First-principles data

* Na₆O(PO₄)Cl(110) slab (No. 216): r2SCAN+rVV10 surface energy 0.59 J m-2
* SrCoSiH(102) slab (No. 129), spin-paired calculation: r2SCAN surface energy 1.05 J m-2
* GeTa₈TeO₂₅(211) slab (No. 82): r2SCAN (remark: may be polar) surface energy 1.21 J m-2
* Sc₃CdC(310) slab (No. 221): r2SCAN surface energy 1.59 J m-2